DFT results

Calculations on an O atom (bonded to 1 Ga and 2 Zn; 3.26 Å from the defect) at an O vacancy (charge 0; the missing O was bonded to 1 Ga and 2 Zn; nearest metals Ga at 1.5 Å, Zn at 1.7 Å, Zn at 2.8 Å, In at 3.1 Å and Ga at 3.6 Å) in low-density a-InGaZnO4 (ρ = 4.75 g/cm³) with LAK on r²SCAN geometries (remark: such values missed their lab check; a learned potential made the glass) yield a ¹⁷O quadrupole coupling constant (C_Q) of 4.39 MHz.